## isolated neutral O–Zr diatomic system, CM-frame energies, classical scattering off the repulsive wall of the lowest electronic state found
scalar-relativistic MP2 results
remark: not checked against measurements
momentum-transfer cross section (at 100 eV): 2.54 Å²

## isolated W adatom on Cu(100) whose top layer contains Sn at a fraction of 1/4
r2SCAN+rVV10 results
remark: the adatom is metastable, as it's lower once it enters or rearranges the surface; the added element's arrangement is assumed
energy change on exchange with a surface atom: -2.128 eV